Compound & Symmetry & Case & Method & Remark & Result \\
\hline
tetragonal Sc$_2$Pd$_2$Sn (100) & P4/mbm & d$_{slab}$ = 11.2 Å & r2SCAN+SOC & doubtful: it includes the strain energy of another functional's geometry & specific surface energy 1.44 J m⁻² \\
La2Nb2O5S2 & I4/mmm & N substituting for O (4-fold site), 10% N & v2-sregTM & - & density of states within about 0.4 eV of the Fermi energy 0.321 states/eV per atom \\
CaScPt2Ga2 & P-3m1 & - & MS-PBEl & - & density of states within about 0.4 eV of the Fermi energy 0.562 states/eV per atom \\
trigonal TlSbTeO$_6$ (11-20) & P312 & d$_{slab}$ = 10.6 Å & EV93 & - & E$_{vac}$ − E$_{VBM}$ 6.74 eV \\
trigonal ZnC & P-3m1 & - & rVV10 & doubtful & density of states within about 0.4 eV of the Fermi energy 0.203 states/eV per atom \\
TaSe2 & P-6m2 & sheet, 1 layer & rev-vdW-DF2 & - & density of states within about 0.2 eV of the Fermi energy 0.825 states/eV per atom \\
tetragonal NaBTiO$_4$ & I-4 & - & DFT-HSE06 & - & ΔH$_f$ -2.70 eV per atom \\
tetragonal RuNiCuAl$_2$ & I4mm & - & SevenNet-0 (machine-learned potential) & - & atomic volume 12.6 A^3/atom \\